In experiments on the (110) surface of InP (F-43m), the electron affinity is 4.38 eV (single crystal, (110) face, photoelectric threshold minus gap). Within DFT-PBEsol, a (110) slab of ZB InP (8.3 Å slab) is found to have an electron affinity of 3.98 eV. Measurements on GaP (cubic, F-43m) find an electron affinity of 4 eV. A (11-20) slab of wurtzite GaP (P6_3mc, #186) (3.8 Å slab) was studied in DFT-PBEsol, where its electron affinity equals 3.89 eV. A (11-20) slab of LN-type ZnSnO3 (10.7 Å slab) was studied in DFT (LDA), where its electron affinity equals 6.34 eV. A (010) slab of Y4InN5 (Immm, #71) (9.7 Å slab) was studied in DFT-PBE, where its electron affinity equals 2.66 eV. A sheet of H2CuSO5 (P-1) (2 layers) was studied in PBE+D3(BJ), where its electron affinity equals 6.38 eV. A sheet of W2MoS6 (Cm) (1 layer) was studied in rev-vdW-DF2, where its electron affinity equals 4.11 eV. A (010) slab of TaVO5 (P2_1/m, #11) (5.6 Å slab) was studied in vdW-DF-cx, where its electron affinity equals 4.68 eV. Within LAK, a 2D sheet of BiSb3Te6 is found to have an electron affinity of 4.00 eV. A (001) slab of tetragonal gamma-LiAlO2 (11.0 Å slab) was studied in DFT-PBEsol, where its electron affinity equals 2.50 eV. Within LAK, a (11-20) slab of Al2AsP (P3m1, #156) (9.9 Å slab) is found to have an electron affinity of 3.63 eV. Within WC, a (100) slab of Hg5S4Se (I-4m2, #119) (8.4 Å slab) is found to have an electron affinity of 4.60 eV. The (100) surface of orthorhombic ZnSiN2 (Pna21) (13.2 Å film) was studied in HSE06@PBE, where its electron affinity equals 3.13 eV. In the lab, SiO2 (phase not stated) shows an electron affinity of 0.9 eV. Within TPSS, the (001) surface of α-cristobalite SiO2 (P41212) (8.9 Å film) is found to have an electron affinity of 4.03 eV. The (11-20) surface of Y2Sc2Si3 (P-6m2) (4.7 Å film) was studied in DFT-PBEsol, where its electron affinity equals 3.43 eV. Within DFT-PBEsol, a (110) slab of chalcopyrite BeSiAs2 (15.1 Å slab) is found to have an electron affinity of 4.84 eV. Within HSE06@PBE, a 2D sheet of InS (P6_3/mmc, #194) (thickness of 2 layers) is found to have an electron affinity of 4.45 eV.